With DFT (PBE), we obtain for sodium lithium niobium sulfide (NaLiNb2S6) (space group R3, rhombohedral) (remark: doubtful: the cell is unstable against strain in DFT) an elastic constant C11 of 76.15 GPa, an elastic constant C12 of 37.70 GPa, an elastic constant C13 of 28.62 GPa, an elastic constant C33 of 64.28 GPa and an elastic constant C44 of -0.35 GPa.

Calculations on ZnSnO2 (space group P4mm) with rev-vdW-DF2 yield an elastic constant C11 of 92.12 GPa, an elastic constant C12 of 84.82 GPa, an elastic constant C13 of 7.86 GPa, an elastic constant C33 of 17.17 GPa and an elastic constant C44 of -4.79 GPa.

Calculations on LiAg2As (space group Fm-3m) with SevenNet-l3i5 (machine-learned potential) yield an elastic constant C11 of 64.25 GPa, an elastic constant C12 of 75.41 GPa and an elastic constant C44 of 24.03 GPa.

Calculations on bcc scandium with MACE-MPA-0 (machine-learned potential) yield an elastic constant C11 of 28.51 GPa, an elastic constant C12 of 51.77 GPa and an elastic constant C44 of 19.26 GPa.

With PET-OMat-S (machine-learned potential), we obtain for PbZnS2 (space group P3m1) an elastic constant C11 of 65.97 GPa, an elastic constant C12 of 26.68 GPa, an elastic constant C13 of 19.00 GPa, an elastic constant C33 of 46.73 GPa and an elastic constant C44 of -12.62 GPa.

With MACE-MPA-0 (machine-learned potential), we obtain for Hg2AsBr (space group R-3m) an elastic constant C11 of 54.61 GPa, an elastic constant C12 of 42.42 GPa, an elastic constant C13 of 33.71 GPa, an elastic constant C33 of 51.60 GPa and an elastic constant C44 of 4.77 GPa.

Calculations on nickel with DFT (PBEsol) (remark: doubtful) yield an elastic constant C11 of 309.5 GPa, a VRH Poisson's ratio of 0.299 and a v_L (polycrystal) of 6.228 km/s. Measurements on it find a C11 of 247 GPa (cubic, single crystal, 298 K), a Poisson's ratio of 0.3 (fcc) and a longitudinal speed of sound of 6040 m/s (298 K).

With MACE-MPA-0 (machine-learned potential), we obtain for the Ru-Ni-Ga compound RuNi2Ga (space group Fm-3m, cubic) an elastic constant C11 of 161.1 GPa, an elastic constant C12 of 208.9 GPa and an elastic constant C44 of 81.68 GPa.

With MACE-MPA-0+D3(BJ) (machine-learned potential), we obtain for BeMg3O4 (space group P3m1) an elastic constant C11 of 126.4 GPa, an elastic constant C12 of 178.1 GPa, an elastic constant C13 of 92.75 GPa, an elastic constant C33 of 227.4 GPa and an elastic constant C44 of 46.80 GPa.

With MACE-MPA-0 (machine-learned potential), we obtain for lanthanum scandate (space group P3m1, trigonal) an elastic constant C11 of 152.1 GPa, an elastic constant C12 of 132.8 GPa, an elastic constant C13 of 61.98 GPa, an elastic constant C33 of 117.4 GPa and an elastic constant C44 of 45.24 GPa.

Calculations on Mn2SbCl (space group P3m1, trigonal) with MACE-MPA-0 (machine-learned potential) (remark: doubtful: it relaxed to a cell whose proportions differ from the given one's by over 8%) yield an elastic constant C11 of 8.06 GPa, an elastic constant C12 of 45.28 GPa, an elastic constant C13 of 23.80 GPa, an elastic constant C33 of 44.71 GPa and an elastic constant C44 of 9.58 GPa.

With rigid-ion Morse (force field), we obtain for barium aluminum titanium oxide (BaAl2TiO6) (space group P4/mmm, tetragonal) an elastic constant C11 of 176.1 GPa, an elastic constant C12 of 243.9 GPa, an elastic constant C13 of 128.3 GPa, an elastic constant C33 of 298.8 GPa and an elastic constant C44 of 6.36 GPa.

Calculations on tin(II) sulfide (space group P4/nmm, tetragonal) with rev-vdW-DF2 (remark: doubtful: the cell is unstable against strain in DFT) yield an elastic constant C11 of 30.33 GPa, an elastic constant C12 of 65.32 GPa, an elastic constant C13 of 17.68 GPa, an elastic constant C33 of 26.15 GPa and an elastic constant C44 of 8.29 GPa.

Calculations on Mg4PbP2Sb2 (space group P4/mmm, tetragonal) with MACE-MPA-0 (machine-learned potential) yield an elastic constant C11 of 71.58 GPa, an elastic constant C12 of 39.43 GPa, an elastic constant C13 of 32.53 GPa, an elastic constant C33 of 51.61 GPa and an elastic constant C44 of -0.52 GPa.

Calculations on CdSbScS4 (space group I-4, tetragonal) with PET-OMAD-S (machine-learned potential) yield an elastic constant C11 of 18.77 GPa, an elastic constant C12 of 24.15 GPa, an elastic constant C13 of 16.48 GPa, an elastic constant C33 of 31.33 GPa and an elastic constant C44 of -729.4 GPa.

With MACE-MPA-0 (machine-learned potential), we obtain for ScAlO3 (space group R3m) an elastic constant C11 of 252.5 GPa, an elastic constant C12 of 80.60 GPa, an elastic constant C13 of 5.30 GPa, an elastic constant C33 of 203.1 GPa and an elastic constant C44 of -337.5 GPa.

With PET-OMat-S (machine-learned potential), we obtain for copper zinc carbide (CuZn7C2) (space group P4/mmm, tetragonal) an elastic constant C11 of 91.92 GPa, an elastic constant C12 of 61.44 GPa, an elastic constant C13 of 69.54 GPa, an elastic constant C33 of 151.0 GPa and an elastic constant C44 of 19.27 GPa.

With PET-OMat-S (machine-learned potential), we obtain for the Au-Cu-In compound AuCu7In4 (space group P-3m1, trigonal) an elastic constant C11 of 140.7 GPa, an elastic constant C12 of 95.05 GPa, an elastic constant C13 of 74.40 GPa, an elastic constant C33 of 127.6 GPa and an elastic constant C44 of 2.01 GPa.

With SevenNet-0 (machine-learned potential), we obtain for ThDy (space group Pm-3m) (remark: not the ground state) an elastic constant C11 of 33.53 GPa, an elastic constant C12 of 49.90 GPa and an elastic constant C44 of 9.43 GPa.

With PET-MAD-S 1.6 (machine-learned potential), we obtain for PbZnSeTe (space group R3m) an elastic constant C11 of 5.27 GPa, an elastic constant C12 of 61.14 GPa, an elastic constant C13 of -1.85 GPa, an elastic constant C33 of 14.68 GPa and an elastic constant C44 of -40.80 GPa.

Calculations on zirconium dihydride (space group Fm-3m, cubic) (in the TiH2 lattice) with MACE-MPA-0 (machine-learned potential) yield an elastic constant C11 of 330.2 GPa, an elastic constant C12 of 359.1 GPa and an elastic constant C44 of 18.35 GPa.

Calculations on silver tantalum phosphide (AgTaP2) (space group R-3m, rhombohedral) with PET-OMAD-S (machine-learned potential) yield an elastic constant C11 of 121.8 GPa, an elastic constant C12 of 67.04 GPa, an elastic constant C13 of 94.01 GPa, an elastic constant C33 of 208.4 GPa and an elastic constant C44 of 9.30 GPa.

With revPBE+D3(BJ), we obtain for β-Sn3N4 (space group P63/m) an elastic constant C11 of 95.36 GPa, an elastic constant C12 of 138.8 GPa, an elastic constant C13 of 63.02 GPa, an elastic constant C33 of 234.3 GPa and an elastic constant C44 of 36.06 GPa.

Calculations on the Ta-Cu compound TaCu (space group R-3m, rhombohedral) with EAM (force field) yield an elastic constant C11 of 220.7 GPa, an elastic constant C12 of 108.3 GPa, an elastic constant C13 of 48.64 GPa, an elastic constant C33 of 220.1 GPa and an elastic constant C44 of 23.10 GPa.

Calculations on potassium niobium sulfide (KNbS3) (space group R3m, rhombohedral) with MACE-MPA-0 (machine-learned potential) yield an elastic constant C11 of 63.34 GPa, an elastic constant C12 of 42.25 GPa, an elastic constant C13 of 23.97 GPa, an elastic constant C33 of 61.03 GPa and an elastic constant C44 of -3.24 GPa.

Calculations on CaGa2Si2 (space group P4mm) with PET-OMat-S (machine-learned potential) yield an elastic constant C11 of 51.58 GPa, an elastic constant C12 of 39.78 GPa, an elastic constant C13 of 26.99 GPa, an elastic constant C33 of 56.70 GPa and an elastic constant C44 of -17.88 GPa.

With PET-OMat-S (machine-learned potential), we obtain for Ru6GeSn (space group R-3m, rhombohedral) an elastic constant C11 of 361.9 GPa, an elastic constant C12 of 214.3 GPa, an elastic constant C13 of 126.5 GPa, an elastic constant C33 of 300.1 GPa and an elastic constant C44 of -4.51 GPa.

Calculations on CoNiP2 (space group P4/mmm) with MACE-MPA-0 (machine-learned potential) yield an elastic constant C11 of 162.3 GPa, an elastic constant C12 of 142.7 GPa, an elastic constant C13 of 136.0 GPa, an elastic constant C33 of 178.3 GPa and an elastic constant C44 of -365.1 GPa.

Calculations on tin molybdenum sulfide (SnMoS4) (space group P-6m2, hexagonal) with PET-MAD-S 1.6+D3(BJ) (machine-learned potential) (remark: doubtful: the cell is unstable against strain in DFT) yield an elastic constant C11 of 202.0 GPa, an elastic constant C12 of 51.82 GPa, an elastic constant C13 of 8.97 GPa, an elastic constant C33 of 56.34 GPa and an elastic constant C44 of -10.63 GPa.

With DFT (PBE), we obtain for B2 TaRu (space group Pm-3m) (remark: doubtful: the cell is unstable against strain in DFT) an elastic constant C11 of 123.7 GPa, an elastic constant C12 of 314.5 GPa and an elastic constant C44 of 82.70 GPa.

Calculations on YB5C (space group P4mm) with MACE-MPA-0 (machine-learned potential) yield an elastic constant C11 of 375.7 GPa, an elastic constant C12 of 66.28 GPa, an elastic constant C13 of 32.60 GPa, an elastic constant C33 of 312.9 GPa and an elastic constant C44 of -14.03 GPa.

Calculations on strontium selenide (SrSe2) (space group I4/mcm, tetragonal) (in the SrS2 lattice) with SevenNet-0 (machine-learned potential) yield an elastic constant C11 of 88.47 GPa, an elastic constant C12 of 75.59 GPa, an elastic constant C13 of 49.17 GPa, an elastic constant C33 of 78.62 GPa and an elastic constant C44 of -8.28 GPa.